Compound	Space group	Functional	Elastic shear modulus [GPa]	Elastic modulus (E) [GPa]
tetragonal Al3CuPr	#107	DFT (r2SCAN)	59	146